Al2BAs3 (I-4m2) | PBEsol | bulk modulus 86 GPa